DFT results

With r²SCAN+rVV10 shifted to the HSE06 gap, we obtain for CrPSeS3 (space group #12) a refractive index approximately perpendicular to (001) at a wavelength of 589 nm of 2.52, a refractive index at 589 nm for light polarized along b of 2.96 and an index of refraction at 589 nm along a principal axis tilted 3° from a of 3.09.